compound  system  theory  remark  Bader effective charge of the In being attacked [e]  net atomic charge of the leaving O from Bader analysis [e]
amorphous InGaZnO4 network  reaction In-O + HF → In-F + H-O of one molecule with one In-O bond, at one 2.15 Å bond picked as typical, with the attacked In bonded to 5 O, and the leaving O to 1 Ga, 1 Zn and 2 In at angles of 105°, 106° and 120° to the bond, before the molecule comes  r²SCAN+rVV10  a learned potential made the glass  1.89  -1.27